Simulation summary

BLYP predicts that LaCoPtSi2 in P4/nmm (remark: doubtful: it includes the strain energy of another functional's geometry) has a formation energy per atom of -0.75 eV atom⁻¹.
AM05 gives MnB4 in Pnnm (+2.25% uniaxial strain along [100], other dimensions held) an average DOS within approximately ±0.2 eV of the Fermi level of 0.220 states/eV per atom, a spin polarization ratio near the Fermi energy of -6.59 % and a largest atomic spin magnetic moment of 0.538 μ_B.
HSE06 hybrid DFT predicts that NaSbSe2 in C2/c has a formation energy per atom of -0.71 eV atom⁻¹.
PET-OMat-S (machine-learned potential) predicts that Mn4CuAl5 in P4/mmm has a volume of 13.3 A^3/atom.
HSE06 hybrid DFT gives Zr4C2NO in P-1 an average DOS within approximately ±0.4 eV of the Fermi level of 0.228 states/eV per atom.
MACE-MPA-0 (machine-learned potential) gives Cu2HgGeSTe3 in Cm a volume of 27.4 A^3/atom.
SCAN predicts that VWFe4 in F-43m has a total magnetic moment per atom of 1.56 μB per atom.
HSE06 hybrid DFT gives Ba3SrPb2O8 in Amm2 a mass density of 7.177 g/cm³, a nearest-neighbor distance averaged over all atoms of 2.244 Å, a cell length a of 6.079 Å, a b-axis length of 6.078 Å, a c-axis length of 13.05 Å and an average nearest-neighbor distance at the 6-coordinate Pb site of 2.146 Å.
DFT (PBEsol) gives Pb7Se3Te4 in R3m a formation energy per atom of -0.44 eV atom⁻¹.
DFT (PBEsol) predicts that Co4ZnGa3 in R-3m has a formation energy per atom of -0.29 eV atom⁻¹.
r2SCAN meta-GGA predicts that Li2AgTaSeS3 in P1 (remark: doubtful: it includes the strain energy of another functional's geometry) has an energy per atom referenced to the Cm-ordered phase with 100% unlike pairs of 219.6 meV/atom.
HSE06 hybrid DFT gives Cs2BaCd2Se4 in C2/m a volume of 36.2 A^3/atom.
PET-OMat-S (machine-learned potential) predicts that TaNb5W4Al2 in I4mm has a Hill shear modulus of 66.49 GPa, a VRH Young's modulus of 178.8 GPa, a second-order elastic constant C11 of 300.6 GPa, a second-order elastic constant C12 of 139.1 GPa, a second-order elastic constant C13 of 143.1 GPa and a second-order elastic constant C33 of 273.9 GPa.
LDA (VWN) gives Pb2NbIrO6 in Fm-3m (at the lattice parameters of Ba2NbIrO6) a calculated minimum vertical band gap of 0.543 eV.
r2SCAN meta-GGA predicts that Nb2Ta4Mo3 in P-3m1 (at the lattice parameters of Nb2W4Mo3) has a nearest-neighbor distance averaged over all atoms of 2.725 Å and an average nearest-neighbor distance at the 8-coordinate Ta site of 2.772 Å.
r2SCAN meta-GGA gives Cd8S6TeSe in Pm a cell length a of 7.336 Å, a b-axis length of 4.242 Å, a c-axis length of 14.09 Å, a mass density of 4.994 g/cm³, a nearest-neighbor distance averaged over all atoms of 2.568 Å and a β angle of the conventional unit cell of 100.1 deg.
HSEsol predicts that Ca2Ir3Sn in R-3m has an average DOS within approximately ±0.2 eV of the Fermi level of 0.494 states/eV per atom.
HSE12s predicts that YLa2O4Cl in P4/mmm (remark: doubtful) has a mh* (harmonic average over directions) of 1.776 m_0.
AM05 gives Ni6Au2SnPb11 in Pm an average DOS within approximately ±0.4 eV of the Fermi level of 0.499 states/eV per atom.
HSE06 hybrid DFT gives CdSnSeTe in Amm2 an average DOS within approximately ±0.2 eV of the Fermi level of 0.256 states/eV per atom and a ⟨vF⟩ of 7.972 10⁵ m/s.
DFT (PBEsol) gives Ag2AuCu5 in Cmmm a volume of 13.5 A^3/atom.
BEEF-vdW gives HfMoS2Te2 in P-6m2 a formation energy per atom of -0.84 eV atom⁻¹.
HSE06 hybrid DFT gives YTiPd6 in Pmm2 a calculated E_gap of 0.00 eV.
HSE06+D3 predicts that C6H11Cl3O2 in P2_1/c (under an applied pressure of 1 GPa) has a calculated E_gap of 7.27 eV.
PBEsol+DMFT predicts that NiPd2Fe in P4/mmm (+2% (001) biaxial strain) has a largest paramagnetic-state d-shell local moment at long times of 2.907 μ_B and a largest instantaneous d-shell magnetic moment of 3.029 μ_B.
vdW-DF-cx predicts that OF2 in Pnma has a formation energy per atom of -0.14 eV atom⁻¹.
PBEsol+D3(BJ) predicts that CdBi2S4 in R-3m (-1.5% uniaxial strain along [1-100]) has a mh* (harmonic average over directions) of 0.348 m_0, a strain energy of 1.230 meV/atom and a uniaxial stress σ (positive in tension) of -1.145 GPa.
DFT-LDA gives Sc3Se2S2 in C2/m an average DOS within approximately ±0.2 eV of the Fermi level of 0.469 states/eV per atom.
HSE06 hybrid DFT gives Ca2LiAuIn4 in Amm2 (at the lattice parameters of Sr2LiAuIn4) a calculated E_gap of 0.00 eV.
r2SCAN meta-GGA predicts that ZrCoNiZn in F222 (+1.5% (110) biaxial strain) has a cell length a of 5.848 Å, a b-axis length of 5.684 Å, a c-axis length of 6.660 Å, a mass density of 8.227 g/cm³, a nearest-neighbor distance averaged over all atoms of 2.632 Å and a minimum distance from Co to its nearest neighbors of 2.632 Å.
DFT (PBEsol) predicts that Hf6NO in R-3 (under an applied pressure of 6 GPa) has an average DOS within approximately ±0.2 eV of the Fermi level of 0.506 states/eV per atom.
DFT-LDA predicts that Zr3Si5C8 in P3m1 has a calculated E_gap of 0.73 eV.